Calculated properties

Crystal  Space group  System  Method  Remark  Result
amorphous Ga2O3  -  O atom (bonded to 3 Ga; 2.96 Å from the defect) at an O vacancy (charge +2; the missing O was bonded to 3 Ga; nearest metals Ga at 1.4 Å, Ga at 2.0 Å, Ga at 2.3 Å, Ga at 2.7 Å and Ga at 3.3 Å)  DFT-r2SCAN  not checked against measurements; a learned potential made the glass; without the cell's charged background, about 0.2 eV higher per unit of positive charge; with the core hole its sign may differ  initial-state contribution to the O 1s binding energy shift from the average over O atoms in the defect-free film -0.54 eV; initial-state ΔBE(O 1s) vs. the same atom without the defect -0.40 eV
SiH3-SiH3/OH⁻ etch reaction (silicon cluster model, Si-Si bond breaking, aqueous)  -  2 additional explicit H₂O, etchant at 1 mol L⁻¹, associative reaction path  r2SCAN-D4/SMD//B3LYP-D4  this method missed its lab check  Gibbs free energy barrier at 25 °C (largest rise from the reactants or any preceding minimum) 37.8 kJ mol⁻¹; log10 of the per-bond transition state theory rate in s⁻¹ at 25 °C in 1 M etchant 6.2
tetragonal (P42/nmc) ZrO2 with La on 6.25% of the cation sites and Mo on 3.12% of the cation sites  -  stress-free, one quasi-random Zr29La2MoO64 cell  HSE06 on r2SCAN+rVV10 geometries  not checked against measurements  E_HOMO − E_HOMO(polar Pca2_1 phase), anion-aligned -0.17 eV; conduction band minimum relative to that of the polar Pca21 phase (aligned at the anions) 0.39 eV
HfO4Zr  No. 7  Y dopant on a Zr site next to a N dopant on an O site, polar orthorhombic phase, Hf and Zr in alternate (001) planes, charge +3, at a 3-fold site of O, C1 symmetry, local vibrational mode: the 2nd highest of 2, mainly a stretch of O-N  HSE06 at r2SCAN's lattice  its lab check passed, but had no case like this  harmonic vibrational wavenumber 1083 cm-1
dissociation of adsorbed TaF5 into TaF4* and F* on Al-terminated Al3Ta(110) bearing 3.6 CH3CH(CH2)CH3 per nm²  -  A = 1.4 nm²  optB88-vdW//rev-vdW-DF2  the same calculation in rev-vdW-DF2 missed its lab check on clean surfaces' barriers; the layer rearranges into a higher form than its reference, and a lower one may exist; an adsorbed state may be short-lived  intrinsic activation energy of the surface step, from the adsorbed reactant 0.10 eV
aqueous conversion of [TiO(H3SiO4)2(OH)2]²⁻ (distorted square pyramidal, singlet, ligand bound by 2 O, protonated at O ×6) to [TiO(H2SiO4)(H3SiO4)(OH)]²⁻ (tetrahedral, singlet, ligand bound by 2 O, protonated at O ×5)  -  balanced by liquid water; ligand, in any protonation state: silicate  ωB97M-V/SMD//B3LYP-D4 with no outer waters  not checked against measurements  Gibbs energy change under standard-state conditions at 25 °C -1.1 kJ mol⁻¹
hydroxylated α-cristobalite SiO2(101) (single silanols, 4.9 OH/nm²)  -  C atom (in CH2Zn; bonded to 2 H and Zn) of the adsorbed product of the step O-ZnMe* + H → O-Zn(CH2)* + H2 (earlier: ZnMe2 binds at O-H and loses Me as CH4), adsorption density 0.61 nm⁻²  HSE06 ΔSCF on r2SCAN+rVV10 geometries  its lab check passed, but had no case like this; the product may have lower forms; less sure, as electrons probably drifted into a level that the hole pulls down; about the mean of a spin-split line  C 1s binding energy (referenced to the vacuum level of the adsorbate-free surface, calibrated to one measured line) 290.17 eV
As_2O≡Ga• near Al2O3 on cation-terminated In0.5Ga0.5As(001)  -  0.5 Å into the In0.5Ga0.5As from interface 1, the upper cation-terminated (001) face of In0.5Ga0.5As against Al2O3, total charge 0, reaction: among the atoms of Ga• + HCl, a step that breaks As-In, In-O, O-Al and Cl-H and forms In-O, In-Cl, Ga-H and Al-O  DFT-r2SCAN  one path at one site in one model; an end point may not be fully relaxed; the reactants have a lower arrangement; not checked against measurements  reaction energy, ΔE -0.42 eV
free-standing (-111) slab of monoclinic (P21/c) Hf0.5Zr0.5O2 with 6 cation layers  -  Hf and Zr in alternate planes, bare, doped with 1 Ta for Hf and 1 N for O per 44 Å² cell, dopants in the outermost cation layer  PBEsol on r2SCAN+rVV10 geometries  not checked against measurements  solution energy, taking up monoclinic TaON and giving off monoclinic HfO2 0.065 eV per Ta; vacuum-level step change ΔΔE_vac (doped minus undoped, dopant side minus opposite side) -0.23 eV
the reaction Mo(CH2CHCH2)Cp(CO)2* → Mo(CH2CHCH2)(CO)2* + (Cp)* on Mo(321) precovered with 1.8 CH2CHCH2 per nm²  -  1.67 nm² cell  RPBE//rev-vdW-DF2  the layer rearranges into a higher form than its reference, and a lower one may exist; an adsorbate's ring lies on the surface, and has nearly left its metal; the search may have missed a lower arrangement of the layer  intrinsic activation energy of the surface step, from the adsorbed reactant 0.70 eV
In-Zn-O in the amorphous phase (In:Zn at. ratio 1:3)  -  Zn atom (bonded to 3 O at 1.86 to 1.98 Å), quenched, defect-free, sample ID 7  LAK on r2SCAN geometries  such values missed their lab check; a learned potential made the glass  zinc-67 quadrupolar coupling C_Q 45.3 MHz
Ir atom dissolved interstitially in amorphous Si2N2O  -  charge state q = 0, lowest-energy site per supercell, averaged over supercells  r2SCAN+rVV10 on r2SCAN geometries  not checked against measurements; a learned potential made the glass; the guest binds to a flaw of the glass in some cells  formation energy in the Ir-rich limit (bulk Ir reference) 2.34 eV; E_sol vs. isolated Ir atom -5.24 eV
otherwise clean Ge(111)-(2×2) with adatoms  -  reaction Br* + H* → HBr(g) (recombinative desorption) at an adatom and the nearest rest atom (Ge-Br and Sn-H), surface supercell of 1.66 nm²  transition-state theory on r2SCAN+rVV10  this method missed its lab check on barriers; the products lie above the transition state  lg(k/s⁻¹) at 300 °C 4.7; lg(k/s⁻¹) at 400 °C 5.9; lg(k/s⁻¹) at 500 °C 6.9
β-Si3N4(0001) surface with 6.0 NH2/nm² and 6.0 NH/nm²  -  reaction N-Zr(NEtMe)3* + NH3 → N-Zr(NH2)(NEtMe)2* + HNEtMe (co-reactant's ligand exchange; following N-H* + Zr(NEtMe)4 → N-Zr(NEtMe)3* + HNEtMe; the grafted Zr is bonded to one NH and one NH2 of the surface), surface supercell of 1.50 nm²  transition-state theory on ωB97M-V//r2SCAN+rVV10 with a CCSD(T) cluster correction  r2SCAN+rVV10 missed its lab check on barriers  log10 of the reaction rate per free site in s⁻¹ from the gas at 1 Torr and 100 °C -2.7; log10 of the reaction rate per free site in s⁻¹ from the gas at 1 Torr and 200 °C -1.6; log10 of the reaction rate per free site in s⁻¹ from the gas at 1 Torr and 300 °C -0.8; log10 of the reaction rate per free site in s⁻¹ from the gas at 1 Torr and 400 °C -0.3; log10 k_ads→TS (k in s⁻¹) at 100 °C 0.5; log10 k_ads→TS (k in s⁻¹) at 200 °C 3.2
gaseous BMe2(CH2tBu)  -  name: dimethyl(neopentyl)borane  binary-encounter-Bethe (BEB) theory on G0W0 levels//ωB97X-D3(BJ)  not checked against measurements  σ_ion (total, electron impact, 100 eV) 22.6 Å²; σ_ion (total, electron impact, 200 eV) 17.6 Å²; σ_ion (total, electron impact, 500 eV) 10.2 Å²; σ_ion (total, electron impact, 1000 eV) 6.15 Å²
amorphous In-Ga-Zn-O (In:Ga:Zn = 1:3:6)  -  O atom (bonded to 1 In, 1 Ga and 1 Zn; 3.24 Å from the defect) at an O vacancy with one H 2.5 Å away (charge -1; as H on metal; the missing O was bonded to 1 Ga and 2 Zn; the metals nearest to the vacant site are Zn at 1.3 Å, Ga at 1.7 Å, Ga at 2.8 Å, Zn at 2.9 Å and Zn at 3.4 Å)  LAK on r2SCAN geometries  such values missed their lab check; a learned potential made the glass; metals trap two of the electrons, and in HSE06 such forms are almost never as stable as charge +1  nuclear quadrupole coupling constant C_Q of ¹⁷O 4.15 MHz